- *H$_2$O → *OH + *H on Mo(110) predosed with oxygen to 10.7 atoms nm⁻², surface cell area 1.12 nm²: harmonic transition-state theory on RPBE//rev-vdW-DF2 (remark: the layer rearranges into a lower form than its reference; the layer has a lower arrangement that the search missed; counts from the reactant's rearranged layer) log10 of the forward rate constant in s⁻¹ at 200 °C 5.2, log10 of the forward rate constant in s⁻¹ at 300 °C 6.5, log10 of the forward rate constant in s⁻¹ at 400 °C 7.4, log10 of the reverse reaction rate per site in s⁻¹ at unit coverages and 300 °C -0.7